formula, space group, case, functional, remark, result
monoclinic Al₅GaN₈Sc₂, Cm, "neutral V_Al (site 2 of 4), 64-atom cell", hybrid DFT (HSE06), -, "avg. 1NN radial relaxation around the defect (+ outward, − inward) 0.164 angstrom; maximum host-atom displacement 0.263 angstrom"
monoclinic AsO₃Sr, C2/m, -, DFT (r2SCAN), doubtful, reciprocal of the direction-averaged inverse hole effective mass 0.674 m₀
(11-20)-oriented rhombohedral BaCuGeSr surface, R3m, 10.8 Å film, optB88-vdW, doubtful: it includes the strain energy of another functional's geometry, surface energy γ 0.59 J/m^2
HfCuSi2, P4/nmm, -, hybrid DFT (HSE06), -, calculated bandgap energy 0.00 eV